* interstitial hydrogen in amorphous tin zinc oxide (Sn:Zn = 1:1), total charge -1, r(Sn–H) = 1.72 Å, r(H···O) = 2.40 Å to the nearest O: DFT (r2SCAN) (remark: a learned potential made the glass; this method's wavenumbers just missed their lab check) highest harmonic vibrational frequency of H 1888 cm^-1, QTAIM charge of H -0.38 e
* interstitial hydrogen in amorphous indium tungsten oxide (In:W = 5:1), total charge -1, r(In–H) = 1.71 Å, r(H···O) = 2.41 Å to the nearest O: DFT (r2SCAN) (remark: a learned potential made the glass; this method's wavenumbers just missed their lab check) highest harmonic vibrational frequency of H 1875 cm^-1, QTAIM charge of H -0.30 e
* H_O in a-InSiO (In:Si = 5:1), defect charge +1, H bridging two In at 1.84 and 2.23 Å, H to nearest O 2.65 Å: DFT (r2SCAN) (remark: a learned potential made the glass; this method's wavenumbers just missed their lab check) highest harmonic vibrational frequency of H 1341 cm^-1, QTAIM charge of H -0.46 e
* interstitial hydrogen in amorphous indium tungsten oxide (In:W = 14:1), defect charge -1, H bridging two In at 1.74 and 2.16 Å, H to nearest O 2.41 Å: DFT (r2SCAN) (remark: a learned potential made the glass; this method's wavenumbers just missed their lab check) highest harmonic vibrational frequency of H 1678 cm^-1, QTAIM charge of H -0.38 e
* interstitial hydrogen in amorphous indium lanthanum oxide (In:La = 5:1), charge state -1, H–In bond lengths 1.96, 2.03 and 2.23 Å, nearest H–O distance 2.44 Å: DFT (r2SCAN) (remark: a learned potential made the glass; this method's wavenumbers just missed their lab check) highest harmonic vibrational frequency of H 1165 cm^-1, QTAIM charge of H -0.49 e
* V_O+H defect, one H occupying the O vacancy, in amorphous In2O3 (cells of 150 atoms), defect charge -1, H bridging two In at 1.85 and 2.23 Å, H to nearest O 2.67 Å: DFT (r2SCAN) (remark: a learned potential made the glass; this method's wavenumbers just missed their lab check) highest harmonic vibrational frequency of H 1347 cm^-1, QTAIM charge of H -0.47 e